First-principles data

When Sc3N2 (space group P-3m1) (+0.5% biaxial strain in the (0001) plane) is calculated with HSE06, the volume is 14.2 Å³/atom.

We ran LDA on ZrIr₂Zn (space group P4/mmm) (remark: doubtful) and found that its Fermi velocity averaged over the Fermi surface is 5.757 10⁵ m/s.